Calculations on a (001)-oriented polar orthorhombic Hf0.5Zr0.5O2 film (space group Pca2_1) between two short-circuited CoAl(110) electrodes (8 cation planes thick, ordered alloy, CsCl-type CoAl strained to fit the film, abrupt single-domain model, polarization counted from cubic fluorite, at the interface that the polarization points toward) with r2SCAN+rVV10 (remark: not checked against measurements; the electrode is strained by up to 6.9%; the film reconstructed here) yield an areal density of contacts from the film's Zr to the electrode's Co of 10.1 per nm², a shortest length of contacts from the film's Zr to the electrode's Co of 2.73 Å, a mean length of contacts from the film's Zr to the electrode's Co of 3.08 Å, an areal density of contacts from the film's Hf to the electrode's Co of 10.1 per nm², a shortest length of contacts from the film's Hf to the electrode's Co of 2.76 Å and a mean length of contacts from the film's Hf to the electrode's Co of 3.11 Å.